compound; method; remark; result
RuO2(100) deposited on YScO3(100); r2SCAN+rVV10 with HSE06 band edges; this method failed a lab check: a barrier's change between two metals on one substrate; "Schottky barrier height for electrons 3.79 eV; Schottky barrier height for holes 2.51 eV"
monolayer MoTe2 on Os(0001); r2SCAN+rVV10 with HSE06 band edges; this method failed a lab check: a barrier's change between two contacts, against spectra; "Schottky barrier height for electrons 0.733 eV; Schottky barrier height for holes 0.643 eV"
Mo(110) on top of β-silicon nitride-structured Si3N4(10−10); r2SCAN+rVV10 with HSE06 band edges; -; Schottky barrier height for electrons 3.00 eV
HfSn/Si(110) contact; r2SCAN with HSE06 band edges; this method failed its lab check; "Schottky barrier height for electrons 0.16 eV; Schottky barrier height for holes 0.95 eV"
1L WS2 contacted by Td-WTe2; r2SCAN+rVV10 with HSE06 band edges; this method failed a lab check: a barrier's change between two contacts, against spectra; "Schottky barrier height for electrons 0.852 eV; Schottky barrier height for holes 1.214 eV"
RhSi/O-terminated diamond(100) contact; r2SCAN with HSE06 band edges; this method failed its lab check; "Schottky barrier height for electrons 2.38 eV; Schottky barrier height for holes 2.92 eV"
Ru2Si on H-terminated diamond(001); r2SCAN with HSE06 band edges; this method failed its lab check; "Schottky barrier height for electrons 4.88 eV; Schottky barrier height for holes 0.42 eV"
RuB2/AlN(10-10) contact; r2SCAN with HSE06 band edges; this method failed its lab check; "Schottky barrier height for electrons 1.92 eV; Schottky barrier height for holes 3.69 eV"
Ti5Si4(001) deposited on HgCdTe2(001) [zincblende (100)]; r2SCAN+rVV10 with HSE06 band edges; this method failed a lab check: a barrier's change between two metals on one substrate; "Schottky barrier height for electrons 0.01 eV; Schottky barrier height for holes 0.42 eV"
Nb(110) deposited on tetragonal GeO2(100); r2SCAN+rVV10 with HSE06 band edges; this method failed a lab check: a barrier's change between two metals on one substrate; "Schottky barrier height for electrons -0.13 eV; Schottky barrier height for holes 3.88 eV"
CuAu(101) on GaPO4(01−12) (berlinite structure); r2SCAN+rVV10 with HSE06 band edges; -; Schottky barrier height for electrons 2.67 eV
Cr(110) on top of SrO-terminated SrTiO3(001); r2SCAN+rVV10 with HSE06 band edges; -; Schottky barrier height for electrons 0.32 eV